First-principles data

Formula, Symmetry, Theory, Energy relative to the composition-weighted average of Ca2Ga2O5 and Ca2Al2O5 in their Ima2 forms [meV per atom]
Ca4AlGa3O10, C2, r2SCAN meta-GGA, -2.334